First-principles data

* Pb2SnF6 (Imm2, no. 44): r²SCAN calculated density 6.84 g cm⁻³, E_compound − E_competing phases 44 meV/atom, cohesive energy 4.04 eV/atom
* CrV2SbO8 (C2/m, no. 12): HSE V/N 10.2 A^3/atom
* Na6O(SO3)(SO4) (R3m, no. 160): r²SCAN V/N 13.8 A^3/atom
* HfTiO4 (I41/a, no. 88): DD-r2SCANH with spin-orbit coupling E_g^dir − E_g (DD-r2SCANH) 0.16 eV